| compound | space group | system | method | calculated minimum direct band gap [eV] |
|---|---|---|---|---|
| WMoSTe₃ | #156 | +2% uniaxial deformation along [11-20], cell otherwise fixed | DFT (LDA) | 0.671 |